PBE+D3(BJ) gives a sheet of 1T-SnSe2 (P-3m1, trigonal) (number of layers: 3) a mean nearest-neighbour distance of 2.726 angstrom, a separation of the outermost nuclei along the surface normal of 15.24 angstrom and an average interlayer distance d of 6.023 angstrom.
WC predicts that a (110) film of PdHg (thickness of about 11 Å, with substitution of the outermost Hg by In) has a WF of 4.5 eV.
MS2 gives Sc3AlIn2N6 (Cm) (remark: doubtful: it includes the strain energy of another functional's geometry) a formation enthalpy of -1.1 eV atom⁻¹.
GGA-PBEsol gives neutral Si on the Ge site in GeSi2N4 (Cc, monoclinic) (vs. pure elements, 28 atoms/cell) an E_form of -2.4 eV.